Simulation summary

When the (001) surface of NaLi3Ge2 (Pnma) (ending in half a plane of Na over Li) is calculated with DFT (r2SCAN), the work function is 2.7 eV.
When the Cu$_{4}$TiTe$_{4}$(001) surface (No. 121) (top layer Cu, then 2 Te, from the bulk band edges) is calculated with hybrid DFT (HSE06), the ionisation energy is 4.6 eV.
When a Li-for-Sr substitution in BaSr$_{3}$O$_{4}$ (No. 65) (Wyckoff position 4f (0.25, 0.25, 0.5)) is calculated with r2SCAN with HSE06 band edges, the ZPL energy for electron capture by the 0 charge state is 3.45 eV, the relaxation energy E$_{rel}$ (electron capture, initial charge 0) is 0.80 eV, the mean energy of the phonons coupled to electron capture by a center of charge 0 is 37 meV, the lower bound on the HR factor for electron capture at charge 0 is 21.4, the classical electron capture barrier for charge state 0 is 2.20 eV and the peak photon energy emitted if electron capture by the 0 charge state is radiative is 2.65 eV.
When S vacancy in RuSbS (P21/c) is calculated with r2SCAN with HSE06 band edges (remark: further charges may be stable), the unpaired-spin count for q = 0 is 0.00, the unpaired-spin count for q = -1 is 1 and the unpaired-spin count for q = -2 is 0.00.
When a Nb-for-Zr substitution in zirconium disulphide (No. 166) (under the most favorable growth conditions for the defect) is calculated with r2SCAN+rVV10 with HSE06 band edges, the formation energy E$_{f}$ of the defect with charge +1 for a Fermi level at the top of the valence band is -0.31 eV, the formation energy E$_{f}$ of the defect with charge 0 for a Fermi level at the top of the valence band is 0.72 eV and the formation energy E$_{f}$ of the defect with charge -1 for a Fermi level at the top of the valence band is 2.26 eV.
When a Nb-for-Hf substitution adjacent to an Y-for-Hf substitution in monoclinic hafnium(IV) oxide (No. 14) is calculated with hybrid DFT (HSE06), the defect magnetic moment μ in the q = +1 state is 1 Bohr magnetons, the defect magnetic moment μ in the q = 0 state is 0 Bohr magnetons, the defect magnetic moment μ in the q = -1 state is 1 Bohr magnetons and the defect magnetic moment μ in the q = -2 state is 2 Bohr magnetons.
When the SrNiGe(001) surface (No. 62) (top layer Sr, then Ge) is calculated with DFT (r2SCAN), the change in distance of the outermost Sr atoms from the slab midplane on relaxation is -0.08 Å.
When BaMgBiI (No. 166) is calculated with hybrid DFT (HSE06), the theoretical single-layer band gap is 1.76 eV.
We ran hybrid DFT (HSE06) on Sb on In's site in InAlSb2 (R3m) and found that its (+2/+1) double donor level above the valence band is 0.40 eV, its (+2/+1) double donor level below the conduction band is 0.76 eV, its (+1/0) donor level above the valence band is 0.88 eV and its donor ionization energy (+1/0) is 0.28 eV.
When a missing Zr atom in La$_{4}$Zr$_{3}$O$_{12}$ (No. 1) (crystallographic site 1a located at 0.84, 0.7, 0.46) is calculated with r2SCAN with HSE06 band edges, the (+1/0) donor level above the valence band is 1.48 eV, the donor ionization energy (+1/0) is 4.00 eV, the acceptor ionization energy (0/−1) is 1.51 eV and the (0/−1) acceptor level below the conduction band is 3.96 eV.
When the CoGa$_{2}$F$_{9}$(100) surface (No. 12) (top layer half a layer of F, then Ga) is calculated with r2SCAN+U, the sphere-integrated magnetic moment of the topmost cobalt atoms is 3.00 Bohr magnetons.
We ran HSE06 on a learned potential's paths on diffusion of interstitial Cd in Hg$_{2}$Cd$_{3}$SeS$_{4}$ (No. 119) (ion charge: 2, path: the easiest) and found that its migration barrier E$_{m}$ is 0.16 eV.
We ran DFT (r2SCAN) on P at infinite dilution in NiPdSi$_{2}$ (No. 11) (remark: it replaces Si) and found that its dissolution energy at saturation is 0.47 eV and its change in volume on solute incorporation is 0.4 Å³ per solute atom.
When interstitial H in CaGa2Se4 (Fddd) is calculated with hybrid DFT (HSE06), the (+1/−1) transition level above the valence band is 1.92 eV and the (+1/−1) transition level below the conduction band is 1.11 eV.
When a Mn-for-Ge substitution in Ag$_{2}$CdGeTe$_{2}$Se$_{2}$ (No. 5) is calculated with r2SCAN+rVV10 with HSE06 band edges (remark: further charges may be stable), the unpaired-spin count for q = +1 is 2 and the unpaired-spin count for q = -1 is 4.
When the (001) surface of MgPSe2S (C2/m) (ending in 2 Se over S, from the bulk band edges) is calculated with hybrid DFT (HSE06), the E$_{vac}$ − E$_{CBM}$ is 3.5 eV.